First-principles data

According to transition-state theory on optB88-vdW//r2SCAN+rVV10 (no better than guessing on published processes), the initial uptake of MoCl5 after the inhibitor bis(dimethylamino)dimethylsilane (100 Pa; a full layer wherever it stays) on bare Mo(110) surface relative to amorphous SiO₂ with 4.1 OH nm⁻² (partial pressure of the precursor: 10 Pa) (remark: r2SCAN+rVV10 missed its lab check on sticking probabilities; first steps on ideal surfaces, not a film's selectivity; one patch of a glass that a learned potential made; the slab has a lower form; this approach missed its lab check on selectivity; uptake on Mo(110) is rough) has a log10 of the uptake rate ratio of Mo(110) to SiO₂ at 250 °C of 6.6.